Computed values

FeMnO8S2 (C2/m, #12) | PBE+U (remark: doubtful: it includes the strain energy of another functional's geometry) | alloy formation enthalpy from the Cmcm parent compounds MnSO4 and FeSO4 -8.484 meV per atom